{"compound": "Si: the Si(001) surface with 1 C, 1 O and 1 H added, structure 9d1a51", "method": "PBEsol", "total energy change from the initial state [eV]": -1.24}
{"compound": "O5TaV", "space_group": "Pnma, orthorhombic", "system": "H interstitial defect", "method": "r2SCAN+rVV10, against HSE06's band edges", "Hi donor level below the CBM [eV]": 0.41, "deepest defect transition level, from the nearer of the VBM and CBM [eV]": 0.41}